Q: What does PBEsol (partly with r2SCAN force constants) + T-matrix and Boltzmann transport give for substitutional Mo on the Si site (Mo_Si) in 3C-SiC in #216 (charge +2, defect conc. 1E20 cm-3, w/o free-carrier scattering) (remark: the same calculation in r2SCAN missed its lab check on dopants that give free carriers; the defect's scattering is probably a little low; may not be converged in the phonon mesh; from a small supercell, whose images affect the defect strongly)?
A: The lattice thermal conductivity at room temperature with defect scattering from force-constant changes only is 297 W/m·K.